First-principles data

r2SCAN+rVV10 with HSE06 band edges gives a film of YOF(0001) [R-3m] on TiO2(101) [I41/amd] a VBM of YOF relative to TiO2 of 0.129 eV and a CBM of YOF relative to TiO2 of 3.20 eV. r2SCAN+rVV10 with HSE06 band edges predicts that a film of LiCl(100) [Fm-3m] on KBr(100) [Fm-3m] has a VBM of LiCl relative to KBr of -1.20 eV and a CBM of LiCl relative to KBr of 1.18 eV. r2SCAN+rVV10 with HSE06 band edges gives a film of Mg2Ge(110) [Fm-3m] on RbLaO2(10-14) [R-3m] a VBM of Mg2Ge relative to RbLaO2 of 3.07 eV and a CBM of Mg2Ge relative to RbLaO2 of -1.25 eV. r2SCAN+rVV10 with HSE06 band edges gives R-3m NiBr2(0001) on P63/mmc GaSe(0001) a VBM of NiBr2 relative to GaSe of -1.83 eV and a CBM of NiBr2 relative to GaSe of -0.339 eV. r2SCAN+rVV10 with HSE06 band edges predicts that C2/m Ga4GeO8(20-1) on P63mc CdSe(0001)A has a VBM of Ga4GeO8 relative to CdSe of -2.73 eV and a CBM of Ga4GeO8 relative to CdSe of 0.0629 eV. r2SCAN+rVV10 with HSE06 band edges gives a film of KCl(100) [Fm-3m] on K2PdCl4(001) [P4/mmm] a VBM of KCl relative to K2PdCl4 of -0.851 eV and a CBM of KCl relative to K2PdCl4 of 2.69 eV. r2SCAN+rVV10 with HSE06 band edges predicts that a film of CuI(110) [F-43m] on CdSe(110) [F-43m] has a VBM of CuI relative to CdSe of 0.696 eV and a CBM of CuI relative to CdSe of 1.86 eV. r2SCAN+rVV10 with HSE06 band edges predicts that Fm-3m KI(110) on Ia-3 Sc2O3(110) has a VBM of KI relative to Sc2O3 of 0.576 eV and a CBM of KI relative to Sc2O3 of -0.398 eV. r2SCAN+rVV10 with HSE06 band edges predicts that a film of CaS(100) [Fm-3m] on OsSb2(010) [Pnnm] has a VBM of CaS relative to OsSb2 of -0.295 eV and a CBM of CaS relative to OsSb2 of 2.22 eV. r2SCAN+rVV10 with HSE06 band edges predicts that a film of MoO3(100) [Pnma] on Bi2SiO5(100) [Cmc21] has a VBM of MoO3 relative to Bi2SiO5 of -1.75 eV and a CBM of MoO3 relative to Bi2SiO5 of -2.28 eV. r2SCAN+rVV10 with HSE06 band edges gives R-3 CaPdF6(10-11) on P43212 ZnP2(001) a VBM of CaPdF6 relative to ZnP2 of -2.57 eV and a CBM of CaPdF6 relative to ZnP2 of -0.256 eV. r2SCAN+rVV10 with HSE06 band edges predicts that a film of ZnS(110) [F-43m] on CaSnO3(100) [Pnma], fit 2 has a VBM of ZnS relative to CaSnO3 of 2.19 eV and a CBM of ZnS relative to CaSnO3 of 1.39 eV. r2SCAN+rVV10 with HSE06 band edges predicts that Fm-3m Li3Sb(111) on Pnma PbBr2(001) has a VBM of Li3Sb relative to PbBr2 of 3.30 eV and a CBM of Li3Sb relative to PbBr2 of 0.815 eV. r2SCAN+rVV10 with HSE06 band edges predicts that P63/mmc MoTe2(0001) on F-43m BeS(111)B has a VBM of MoTe2 relative to BeS of 0.826 eV and a CBM of MoTe2 relative to BeS of -2.04 eV. r2SCAN+rVV10 with HSE06 band edges gives F-43m GaN(110) on P-3m1 CaMg2N2(0001) a VBM of GaN relative to CaMg2N2 of -0.911 eV and a CBM of GaN relative to CaMg2N2 of -1.21 eV. r2SCAN+rVV10 with HSE06 band edges gives a film of InF3(01-12) [R-3c] on MoSe2(0001) [P63/mmc] a VBM of InF3 relative to MoSe2 of -5.17 eV and a CBM of InF3 relative to MoSe2 of -0.129 eV.